{"compound": "gaseous RuO3F", "system": "name: fluorotrioxoruthenium", "method": "ωB97X-D3(BJ)", "largest O-Ru-O angle [degrees]": 120}